Calculated properties

According to r²SCAN+rVV10, the reaction Hf(NEtMe)4 → C12H31HfN4* + H* (by C-H scission; Hf(NEtMe)4 = tetrakis(ethylmethylamido)hafnium) at a full inhibitor layer of butanethiol (bound by BuSH → C4H9* + S* + ½ H2; 2.7 per nm²) on bare (110) face of tungsten (1.48 nm² supercell) (remark: the inhibitors move aside, over an unknown barrier) has a Bader charge on the reacting W atom in the transition state of 0.12 e, a Bader charge on the reacting C atom in the transition state of 0.49 e and a Bader charge on the reacting H atom in the transition state of -0.32 e.
At the r²SCAN level, a C interstitial (C_i) in B4 zinc monoxide (remark: the spin is unsure; a lower state may be missing) shows a number of unpaired electrons in the +4 charge state of 0.0, a number of unpaired electrons in the +2 charge state of 0.0, a number of unpaired electrons in the +1 charge state of 1 and a local magnetic moment on the C atom in charge state +1, within its PAW sphere of 0.24 μB.
At the r²SCAN+rVV10 level, an unsupported 6-cation-layer Hf0.5Zr0.5O2 (100) slab cleaved from the antipolar Pbca phase (Miller indices referred to a 10.0 × 5.2 × 5.1 Å cell, alternating Hf and Zr planes, 1 O replaced by NH per 27 Å² cell on each surface) (remark: the same calculation in HSE06 missed its lab check; sensitive to the arrangement of H; the k-mesh can miss a band edge) shows an ionization energy from the bulk VBM averaged over both surfaces of 7.00 eV.
At the HSE06 (relaxed in HSE06) level, H interstitial in 1:2:1 (In:Ga:Zn) amorphous In-Ga-Zn oxide (site average, EF at the conduction-band edge, referenced to ½H2) (remark: a learned potential made the glass; not checked against measurements; some of its traps are shallow in r2SCAN, and may ionise in a larger cell) shows a formation energy of the defect in the -1 charge state of 0.48 eV.
At the PBEsol + Boltzmann transport with a constant mean free path level, PdBi (Cmc21) (r2SCAN structure, axes b < a < c) (remark: not checked against measurements) shows an orbital MR (B ⊥ I, Bλ = 100 T nm, three-axis average) of 2.6 %, an orbital MR (B ⊥ I, Bλ = 1000 T nm, three-axis average) of 54 %, a longitudinal orbital MR ratio [ρ(B) − ρ(0)]/ρ(0) at Bℓ = 100 T nm, three-axis mean of 1.1 % and a longitudinal orbital MR ratio [ρ(B) − ρ(0)]/ρ(0) at Bℓ = 1000 T nm, three-axis mean of 17 %.
According to DD-PBE0 on HSE06 geometries, N on O's site next to interstitial H in HfSiO4 (I41/amd) (charge +1, spin 1/2, about C1 symmetry, nucleus: O with 1 Si at 1.64 Å and 2 Hf at 2.12 to 2.31 Å, 2.77 Å from the atom with the most spin) (remark: this charge is never the stable one) has a ¹⁷O isotropic hyperfine coupling constant of -6.09 MHz, a uniaxial hyperfine constant b of the oxygen-17 nucleus (A∥ = a + 2b) of -4.63 MHz and a N↑ − N↓ in the atom's Voronoi cell of 0.025 electrons.
According to r²SCAN, an O atom (neighbours Ga at 1.88 Å (which has 4 O), Zn at 2.02 Å (4 O), Zn at 2.18 Å (6 O), In at 2.23 Å (5 O); 3.04 Å from the defect) at an O vacancy (charge +1; the missing O was bonded to 2 In and 1 Ga; nearest metals In at 2.0 Å, Ga at 2.0 Å, In at 2.7 Å, Ga at 2.9 Å and Zn at 3.3 Å) in reduced-density amorphous InGaZnO4 (ρ = 5.53 g cm⁻³) (remark: not checked against measurements; a learned potential made the glass; this form is never the stable one in HSE06) has a ¹⁷O isotropic hyperfine coupling constant of -36.0 MHz, a principal ¹⁷O HFCC (smallest in magnitude) of -19.5 MHz, a ¹⁷O hyperfine principal value (intermediate in magnitude) of -19.6 MHz and a principal ¹⁷O HFCC (largest in magnitude) of -69.0 MHz.
According to PBE0-D3(BJ)//ωB97X-D3(BJ), gaseous PO⁻ (triplet, anion of: phosphorus monoxide) (remark: the singlet is spin-contaminated, so the true gap is probably about twice this) has an electronic energy of the singlet state with respect to the triplet state of 0.23 eV.
According to r²SCAN ΔSCF on r²SCAN+rVV10 geometries, a C atom (bonded to H and 2 C, and to Si of the surface; one of 3 alike) of intact adsorbed benzene on bare NiSi(010), in the setting Pnma, whose b is the shortest axis (coverage 0.89 per nm²) (remark: its lab check passed, but had no case like this; the thin slab distorts; the surface is metastable, as it has a lower form) has an EB(C 1s) (EF = 0, calibrated to one experimental line) of 284.57 eV.
At the rev-vdW-DF2 level, diffusion of Cu atoms in bulk Cu (remark: the same calculation in r2SCAN missed its lab check) shows a migration barrier of the Cu vacancy of 0.72 eV and a migration barrier of the Cu self-interstitial of 0.12 eV.
At the scalar-relativistic MP2 level, a free pair of neutral niobium and rhenium atoms (state: lowest found, energy reference: free atoms) (remark: not checked against measurements; lacks spin-orbit coupling, which matters here; less sure, as one determinant describes the pair poorly) shows an interatomic potential at 1.1 Å of 126.8 eV, an interatomic potential at 1.2 Å of 73.21 eV and an interatomic potential at 1.3 Å of 40.08 eV.
According to DD-RSH-CAM, a La dopant on an Al site (LaAl) in magnesium aluminium oxide spinel (Fd-3m, #227) (remark: the carriers may be the host's own) has a ZPL (e⁻ capture at q = +1) of 7.37 eV, a relaxation energy E_rel (electron capture, initial charge +1) of 1.34 eV, an average phonon energy ⟨ħω⟩ for electron trapping at a defect of charge +1 of 72 meV, a Huang–Rhys factor S (lower bound, electron capture, q = +1) of 18.6, a classical CC-diagram barrier to nonradiative electron trapping by a defect of charge +1 of 6.81 eV and a photoluminescence peak energy for radiative recombination of a conduction-band electron with the defect in charge state +1 of 6.03 eV.